{"compound": "ScGaO3", "space_group": "C2/c", "method": "r2SCAN", "square root of the a-axis mean-square displacement of Sc at 298 K [Å]": 0.076, "square root of the b-axis mean-square displacement of Sc at 298 K [Å]": 0.065, "u_rms,∥c(Sc, 298 K) [Å]": 0.061, "square root of the a-axis mean-square displacement of Ga at 298 K [Å]": 0.064, "square root of the b-axis mean-square displacement of Ga at 298 K [Å]": 0.069, "u_rms,∥c(Ga, 298 K) [Å]": 0.064}
{"compound": "Pb₂O₃", "space_group": "R3̄, #148", "system": "n-type carriers", "method": "HSE06+SOC", "S (900 K, doping 1e+18 cm⁻³) [uV/K]": -671, "S (900 K, doping 1e+19 cm⁻³) [uV/K]": -473, "S (900 K, doping 1e+20 cm⁻³) [uV/K]": -278, "S (900 K, doping 1e+21 cm⁻³) [uV/K]": -109}